FeCo2Sn3 (Pmma) | DFT (r2SCAN) | 11 component of the elastic stiffness tensor in Voigt notation 194 GPa | 12 component of the elastic stiffness tensor in Voigt notation 39.2 GPa | 13 component of the elastic stiffness tensor in Voigt notation 87.8 GPa | 22 component of the elastic stiffness tensor in Voigt notation 191 GPa | 23 component of the elastic stiffness tensor in Voigt notation 45.4 GPa | 33 component of the elastic stiffness tensor in Voigt notation 191 GPa
LuRh3C (Pm-3m) | DFT (r2SCAN) | 11 component of the elastic stiffness tensor in Voigt notation 351 GPa | 12 component of the elastic stiffness tensor in Voigt notation 161 GPa | 44 component of the elastic stiffness tensor in Voigt notation 87.6 GPa
Mn3Pt7 (C2/m) | DFT (r2SCAN) | 46 component of the elastic stiffness tensor in Voigt notation -2.7 GPa
SrCuScTe2Se (Cmcm) | r2SCAN+rVV10 | 11 component of the elastic stiffness tensor in Voigt notation 105 GPa | 12 component of the elastic stiffness tensor in Voigt notation 34.0 GPa | 13 component of the elastic stiffness tensor in Voigt notation 25.7 GPa | 22 component of the elastic stiffness tensor in Voigt notation 81.8 GPa | 23 component of the elastic stiffness tensor in Voigt notation 33.6 GPa | 33 component of the elastic stiffness tensor in Voigt notation 106 GPa
Sc2Ga2Al (P4/mbm) | DFT (r2SCAN) | 11 component of the elastic stiffness tensor in Voigt notation 166 GPa | 12 component of the elastic stiffness tensor in Voigt notation 48.9 GPa | 13 component of the elastic stiffness tensor in Voigt notation 58.3 GPa | 33 component of the elastic stiffness tensor in Voigt notation 151 GPa | 44 component of the elastic stiffness tensor in Voigt notation 83.5 GPa | 66 component of the elastic stiffness tensor in Voigt notation 55.9 GPa
ordered Ta0.5Nb0.5O2 (C2/m) | DFT (r2SCAN) | 11 component of the elastic stiffness tensor in Voigt notation 349 GPa | 12 component of the elastic stiffness tensor in Voigt notation 154 GPa | 13 component of the elastic stiffness tensor in Voigt notation 114 GPa | 22 component of the elastic stiffness tensor in Voigt notation 325 GPa | 23 component of the elastic stiffness tensor in Voigt notation 106 GPa | 33 component of the elastic stiffness tensor in Voigt notation 285 GPa
dirubidium chromium tetrachloride (Rb2CrCl4) (I4/mmm) | r2SCAN+U+rVV10 | 11 component of the elastic stiffness tensor in Voigt notation 44.6 GPa | 12 component of the elastic stiffness tensor in Voigt notation 13.2 GPa | 13 component of the elastic stiffness tensor in Voigt notation 14.7 GPa | 33 component of the elastic stiffness tensor in Voigt notation 52.8 GPa | 44 component of the elastic stiffness tensor in Voigt notation 4.9 GPa | 66 component of the elastic stiffness tensor in Voigt notation 12.7 GPa
Er2(C2O4)(HPO3)2·4H2O (P-1) | DFT (r2SCAN) | 11 component of the elastic stiffness tensor in Voigt notation 125 GPa | 12 component of the elastic stiffness tensor in Voigt notation 29.9 GPa | 13 component of the elastic stiffness tensor in Voigt notation 29.3 GPa | 22 component of the elastic stiffness tensor in Voigt notation 132 GPa | 23 component of the elastic stiffness tensor in Voigt notation 33.4 GPa | 33 component of the elastic stiffness tensor in Voigt notation 82.0 GPa